Computed values

compound, system, method, remark, energy to detach one atom as an isolated adatom [eV]
supported Re_5 cluster on bare GaAs(110), "lowest-energy isomer identified, without surface reaction", r²SCAN+rVV10, this method missed its lab check; may include a change of the surface itself; an atom lies within the surface; rests on an intact structure that is metastable against reacting with the surface, 1.63
supported Ti_5 cluster on bare GaN(10-10), "lowest-energy isomer identified, without surface reaction", r²SCAN+rVV10, this method missed its lab check; the intact adatom is only metastable; rests on an intact structure that is metastable against reacting with the surface; the program warned about an electronic state, -0.20
cluster of 5 In atoms on adsorbate-free Ge(100) in the p(2×2) buckled-dimer reconstruction, "lowest-energy isomer identified, without surface reaction", rev-vdW-DF2, the same calculation in r2SCAN+rVV10 missed its lab check; may include a change of the surface itself; a cluster changed between flat and heaped in this method; the flat form isn't level, 0.17